DFT results

Formula, Symmetry, System, Functional, Remark, Result
orthorhombic Ag2AuTaS4, #31, (120) surface, r²SCAN+rVV10, -, surface energy γ 0.35 J/m^2
cubic MgSc5O8, #216, -, r2SCAN, -, net spin moment 0.00 Bohr magnetons per atom
monoclinic GeIrSe, #14, (001) surface, r²SCAN+rVV10, -, surface energy γ 1.42 J/m^2
LiMnRu8, P-6m2, -, r2SCAN, -, net spin moment 0.00 Bohr magnetons per atom
VF2, Pmn21, temperature: 300, "Boltzmann equation in PET-OMat, on a structure that the potential relaxed and DFT didn't", without scattering by spins, MLIP-based phonon thermal conductivity in the b direction at room temperature from Boltzmann transport theory 5.04 W/m·K; MLIP-based BTE lattice thermal conductivity along c at room temperature 6.10 W/m·K
tetragonal Sr2AgHg2(AsO4)3, #142, -, r2SCAN, -, elastic shear modulus 22 GPa; Young's modulus 61 GPa
orthorhombic Pd2Te, #62, -, "Eliashberg theory (on r²SCAN's linear response, with PBEsol's spin-orbit correction)", -, "Sommerfeld coefficient γ (r2SCAN, SOC-corrected where applicable) 5.17 mJ/(mol K²); superconducting transition temperature from anisotropic Eliashberg theory in r2SCAN, including any correction for spin-orbit coupling 0.8 K; λep (r2SCAN, with any SOC correction) 0.54; isotropic Eliashberg Tc (r2SCAN, SOC-corrected where applicable) 0.7 K; clean-limit London penetration depth (r2SCAN, with any spin-orbit correction) 67 nm; coherence length ξ of the defect-free superconductor from r2SCAN, with any correction for spin-orbit interaction 539 nm"
BC20BrF14, P-1, -, G0W0 with the Bethe-Salpeter equation (from r²SCAN), -, theoretical optical gap E_opt from G_0W_0 plus the Bethe-Salpeter equation 2.42 eV; lowest direct excitonic transition energy from G₀W₀ and the Bethe–Salpeter equation 2.45 eV; theoretical excitonic binding energy entering the optical bandgap 1.63 eV
tetragonal Cu3Hg2Ga3Ge4Te16, #81, "temperature: 300, mass of: Hg, mass: 67.0", "Boltzmann equation in r²SCAN, with Hg's mass set to 67", -, "orientation-averaged phonon thermal conductivity at room temperature from the Boltzmann transport equation using r²SCAN and a modified mass for one element 2.14 W/m·K; lattice thermal conductivity along the most conductive direction at room temperature (BTE, r2SCAN, atomic mass of one element changed) 2.59 W/m·K; lattice thermal conductivity along the least conductive direction at room temperature (BTE, r2SCAN, one element's atomic mass modified) 1.91 W/m·K; ratio of κph along the most conductive direction to that along the least conductive at room temperature with one element assigned a different mass (Boltzmann transport, r²SCAN meta-GGA) 1.35; mean phonon thermal conductivity of the isotopically pure crystal at room temperature from the Boltzmann transport equation in r2SCAN, with the mass of one element altered 2.16 W/m·K; average phonon linewidth-to-frequency ratio at room temperature from the r2SCAN Boltzmann transport equation with the mass of one element modified 1.69 %"
Li4WO5, P-1, -, "Meep, on r²SCAN+U with the gap of HSE06", -, ER of the wire-grid polarizer (WGP) at 193 nm 37.0 dB; wire-grid polarizer transmittance at 193 nm 25 %
trigonal BaMg2Bi2, #164, "temperature: 900, bands: hse06, carriers: holes, doping: 19", "strained cells' levels (r²SCAN, without spin-orbit coupling)", -, hole deformation potential Ξh 2.6 eV
orthorhombic Hf2TaPt6, #63, -, "Meep, on r²SCAN", a lower bound, ER of the wire-grid polarizer (WGP) at 365 nm 67.6 dB
tetragonal LiGaGe2N4, #121, (103) surface, r2SCAN, -, surface energy γ 2.12 J/m^2
orthorhombic CdAs, #61, "temperature: 900, bands: hse06, carriers: electrons, doping: 19", perturbation theory (r²SCAN), -, high-frequency dielectric constant used as input to AMSET 17.5
trigonal ZnB4N4, #164, -, r²SCAN+rVV10, -, photon-energy span of the optically clear window above the lowest-lying plasmon mode 0.57 eV; photon-energy span of the hyperbolic band 1.23 eV; chroma √(a*² + b*²) 13; lightness L* 49; a* value -7; b* (yellowness/blueness) -11
Ca2(O2)F2, C2/c, -, r²SCAN+rVV10, -, density 3.22 g/cm^3; energy above the convex hull of competing phases 12 meV atom⁻¹; atomisation energy per atom 5.23 eV atom⁻¹